* ordered Mo₀.₇₅W₀.₂₅O₃ [Cm], under biaxial strain of +3% in the (001) plane: GLLB-SC (remark: doubtful) electron effective mass 1.43 electron masses
* PtSnSr₂O₆ [Fm3̄m]: HSE06 hybrid DFT calculated band gap 1.5 eV
* CeCoGeH [P4/nmm], -0.8% biaxial strain in the (110) plane: CHGNet 0.3.0 (machine-learned potential) (remark: doubtful: it relaxed to a cell whose proportions differ from the given one's by over 8%) energy relative to the unstrained cell 0.576 meV/atom, mean in-plane stress, positive in tension -0.861 GPa
* Ag₂NiPd₉ [P4/mmm], under biaxial strain of -3% in the (001) plane: DFT (PBEsol) lattice constant a 3.768 Å, lattice constant c 12.05 Å, density 11.96 g/cm³, mean distance to the nearest neighbour 2.664 Å, shortest distance from Ni to its first shell of neighbours 2.664 Å, longest distance from Ni to its first shell of neighbours 2.678 Å